Calculated properties

CCSD(T)//ωB97X-D3(BJ) gives gaseous S(OH)(OEt) (name: ethoxo(hydroxo)sulfur) (remark: not checked against measurements) a vertical ionization potential of 8.93 eV, an adiabatic IP of 8.34 eV, an AEA with rearrangement upon electron attachment of 1.22 eV and a vertical detachment energy of the isomerized anion of 2.07 eV.
CCSD(T)//ωB97X-D3(BJ) predicts that gaseous InMe(nBu) (name: butyl(methyl)indium) (remark: not checked against measurements) has a vertical ionization potential of 6.52 eV, an adiabatic IP of 5.55 eV, an EA (vertical) of 0.87 eV, an adiabatic electron affinity of 1.37 eV and a vertical electron detachment energy of the anion of 1.56 eV.
B2GP-PLYP-D3(BJ)//ωB97X-D3(BJ) predicts that gaseous TaF5(SMe2) (name: (dimethyl sulfide)pentafluorotantalum) (remark: not checked against measurements) has a vertical ionization potential of 10.59 eV, an AIE (cation is a loosely bound fragment complex) of 9.26 eV, an adiabatic electron affinity of 0.59 eV and a vertical electron detachment energy of the anion of 1.31 eV.
ωB97M-V//ωB97X-D3(BJ) predicts that gaseous BMe(OiPr) (name: isopropoxo(methyl)boron) (remark: not checked against measurements) has a vertical ionization potential of 7.03 eV, an adiabatic IP of 5.29 eV, an adiabatic electron affinity of 0.21 eV and a vertical electron detachment energy of the anion of 0.49 eV.
PBE0-D3(BJ)//ωB97X-D3(BJ) gives gaseous SnMeI (name: iodo(methyl)tin) (remark: not checked against measurements) a vertical ionization potential of 8.31 eV, an adiabatic IP of 8.14 eV and an adiabatic electron affinity of 1.40 eV.
B2GP-PLYP-D3(BJ)//ωB97X-D3(BJ) gives gaseous IrCp(CO)(SMe2) (name: carbonyl(cyclopentadienyl)(dimethyl sulfide)iridium) (remark: not checked against measurements) a vertical ionization potential of 6.65 eV and an adiabatic IP of 6.45 eV.
PBE0-D3(BJ)//ωB97X-D3(BJ) predicts that gaseous Hf(NMe2)3(OMe) (name: tris(dimethylamido)(methoxo)hafnium) (remark: not checked against measurements) has a vertical ionization potential of 7.33 eV and an adiabatic IP of 6.80 eV.
r2SCAN-D4//ωB97X-D3(BJ) predicts that gaseous In(Me-amd) (name: (N,N'-dimethylacetamidinato)indium) (remark: not checked against measurements) has a vertical ionization potential of 7.17 eV and an adiabatic IP of 6.88 eV.
ωB97M-V//ωB97X-D3(BJ) predicts that gaseous MoMe(CO)2 (name: dicarbonyl(methyl)molybdenum) (remark: not checked against measurements) has a vertical ionization potential of 7.39 eV, an adiabatic IP of 6.98 eV and an EA (vertical) of 1.13 eV.
PBE0-D3(BJ)//ωB97X-D3(BJ) gives gaseous InCl2Br (name: bromodichloroindium) (remark: not checked against measurements) a vertical ionization potential of 10.94 eV, an adiabatic IP of 10.45 eV, an EA (vertical) of 1.24 eV, an adiabatic electron affinity of 2.45 eV and a vertical electron detachment energy of the anion of 3.41 eV.
r2SCAN-D4//ωB97X-D3(BJ) predicts that gaseous Nb(NtBu)(OH) (name: (tert-butylimido)(hydroxo)niobium) (remark: not checked against measurements; a ground state's spin is unsure) has a vertical ionization potential of 6.48 eV, an adiabatic IP of 6.22 eV, an EA (vertical) of 0.58 eV, an adiabatic electron affinity of 0.86 eV and a vertical electron detachment energy of the anion of 1.13 eV.
B2GP-PLYP-D3(BJ)//ωB97X-D3(BJ) predicts that gaseous SnCl3(NHtBu) (name: (tert-butylamido)trichlorotin) (remark: not checked against measurements) has a vertical ionization potential of 9.37 eV, an EA (vertical) of 0.58 eV, an adiabatic electron affinity of 1.90 eV and a vertical electron detachment energy of the anion of 3.28 eV.
ωB97M-V//ωB97X-D3(BJ) predicts that gaseous tfac (name: the neutral radical of the trifluoroacetylacetonato ligand) (remark: not checked against measurements) has a vertical ionization potential of 10.31 eV, an IE_ad (rearranged cation structure) of 8.83 eV, an EA (vertical) of 3.14 eV and a vertical electron detachment energy of the anion of 3.69 eV.
B2GP-PLYP-D3(BJ)//ωB97X-D3(BJ) gives gaseous Zr(CF3)Cl3 (name: trichloro(trifluoromethyl)zirconium) (remark: not checked against measurements) a vertical ionization potential of 11.12 eV, an IE_ad (rearranged cation structure) of 9.54 eV, an EA (vertical) of 1.42 eV, an adiabatic electron affinity of 1.96 eV and a vertical electron detachment energy of the anion of 2.47 eV.
ωB97M-V//ωB97X-D3(BJ) predicts that gaseous Si(SH)4 (name: tetrakis(sulfanyl)silane) (remark: not checked against measurements) has a vertical ionization potential of 9.76 eV, an adiabatic IP of 9.07 eV, an adiabatic electron affinity of 0.26 eV and a vertical electron detachment energy of the anion of 1.94 eV.
B2GP-PLYP-D3(BJ)//ωB97X-D3(BJ) predicts that gaseous Cu(NHMe) (name: (methylamido)copper) (remark: not checked against measurements) has a vertical ionization potential of 7.63 eV, an adiabatic IP of 7.23 eV, an EA (vertical) of 0.64 eV, an adiabatic electron affinity of 0.68 eV and a vertical electron detachment energy of the anion of 0.75 eV.